DFT results

r²SCAN+rVV10 run on C2Y3 [No. 166] finished: average volume per atom = 21.2 Å³ per atom